DFT results

Formula; Case; Functional; Remark; Result
bare Ru(0001); "reaction Ru(acac)3 → Ru(acac)2* + acac* (Ru(acac)3 = tris(acetylacetonato)ruthenium) at a full inhibitor layer of aniline (bound by aniline → C6H6N* + ½ H2; 1.9 per nm²), less one molecule per cell,, 1.57 nm² cell, gas at 10 Pa"; transition-state theory on rev-vdW-DF2//r2SCAN+rVV10; "not checked against measurements; its electronic state is in doubt; the product can fall back, so it assumes a further step that takes 1 s; with estimated vibrations"; "log10 of the net turnover frequency in s⁻¹ at 150 °C, neglecting competing reactions -6.6; log10 of the net turnover frequency in s⁻¹ at 250 °C, neglecting competing reactions -5.0; log10 of the net turnover frequency in s⁻¹ at 350 °C, neglecting competing reactions -3.9"
W (110), bare; "reaction Ta(NtBu)(NMe2)3 → Ta(NtBu)(NMe2)2* + NMe2* (Ta(NtBu)(NMe2)3 = (tert-butylimido)tris(dimethylamido)tantalum) at a full inhibitor layer of aniline (bound by aniline → C6H6N* + ½ H2; 2.7 per nm²), supercell area 1.48 nm², p_gas = 10 Pa"; transition-state theory on rev-vdW-DF2//r2SCAN+rVV10; "not checked against measurements; the inhibitors move aside, over an unknown barrier; the product can fall back, so it assumes a further step that takes 1 s; with estimated vibrations"; "log10 of the net turnover frequency in s⁻¹ at 150 °C, neglecting competing reactions -17.4; log10 of the net turnover frequency in s⁻¹ at 250 °C, neglecting competing reactions -17.7; log10 of the net turnover frequency in s⁻¹ at 350 °C, neglecting competing reactions -17.9"
amorphous HfO2 with 6.7 OH per nm²; "reaction [C4H9S]* + Hf(NO3)4 → NO3* + [C4H9S]Hf(NO3)3 at a full inhibitor layer of butanethiol (bound by BuSH + OH* → C4H9S* + H2O; 3.3 per nm²), less one molecule per cell,, 1.19 nm² cell, gas at 10 Pa"; transition-state theory on r2SCAN+rVV10; "not checked against measurements; no saddle was found; one patch of a glass that a learned potential made; the products lie above the transition state; with estimated vibrations"; "log10 of the net turnover frequency in s⁻¹ at 150 °C, neglecting competing reactions -9.5; log10 of the net turnover frequency in s⁻¹ at 250 °C, neglecting competing reactions -3.8; log10 of the net turnover frequency in s⁻¹ at 350 °C, neglecting competing reactions -1.6"
Cu (111), bare; "reaction HfCp(NMe2)3 → C11H22HfN3* + H* (by C-H scission; HfCp(NMe2)3 = (cyclopentadienyl)tris(dimethylamido)hafnium) at a full inhibitor layer of octylphosphonic acid (bound by OctPO3H2 → PC8H18O3* + ½ H2; 5.4 per nm²), less one molecule per cell,, supercell area 1.48 nm², p_gas = 10 Pa"; transition-state theory on optB88-vdW//r2SCAN+rVV10; "not checked against measurements; a surface atom is drawn up, over an unknown barrier; from a constrained structure, not a true saddle; its electronic state is in doubt; the final products' energy is unknown; the reference layer relaxed to a lower form; with estimated vibrations"; "log10 of the net turnover frequency in s⁻¹ at 150 °C, neglecting competing reactions -47.0; log10 of the net turnover frequency in s⁻¹ at 250 °C, neglecting competing reactions -38.5; log10 of the net turnover frequency in s⁻¹ at 350 °C, neglecting competing reactions -32.7"
amorphous SiO2 with 4.1 OH/nm²; "reaction Ru(tmm)(CO)3 → Ru(tmm)(CO)2* + CO (Ru(tmm)(CO)3 = tricarbonyl(trimethylenemethane)ruthenium) at a full inhibitor layer of phenylphosphonic acid (bound by PhPO3H2 + OH* → PC6H6O3* + H2O; 3.4 per nm²), less one molecule per cell,, supercell area 1.45 nm², p_gas = 10 Pa"; transition-state theory on ωB97M-V//r2SCAN+rVV10; "not checked against measurements; a higher saddle may lie on the way; an upper limit; assumes that the by-product leaves freely; from a constrained structure, not a true saddle; one patch of a glass that a learned potential made; the constraint may raise the top; the final products' energy is unknown; the slab has a lower form; with estimated vibrations"; "log10 of the net turnover frequency in s⁻¹ at 150 °C, neglecting competing reactions -25.9; log10 of the net turnover frequency in s⁻¹ at 250 °C, neglecting competing reactions -21.2; log10 of the net turnover frequency in s⁻¹ at 350 °C, neglecting competing reactions -18.1"
clean TiN (100) facet; "reaction MoCl5 → MoCl4* + Cl* at a full inhibitor layer of CF3C2H4SH (bound by CF3C2H4SH → C3H4SF3* + ½ H2; 5.6 per nm²), supercell area 1.78 nm², p_gas = 10 Pa"; transition-state theory on optB88-vdW//r2SCAN+rVV10; "not checked against measurements; from a constrained structure, not a true saddle; the final products' energy is unknown; the top may be a constrained point on the way into the layer; with estimated vibrations"; "log10 of the net turnover frequency in s⁻¹ at 250 °C, neglecting competing reactions -47.7; log10 of the net turnover frequency in s⁻¹ at 400 °C, neglecting competing reactions -37.5; log10 of the net turnover frequency in s⁻¹ at 550 °C, neglecting competing reactions -31.0"